| Crystal | Symmetry | Method | ε∞ | Refractive index | n_max − n_min | Reflectivity below the band gap | Electronic polarisability [Å³ per formula unit] |
|---|---|---|---|---|---|---|---|
| MnAgO2 | Cmcm | HSE06 | 5.80 | 2.41 | 0.315 | 0.171 | 7.42 |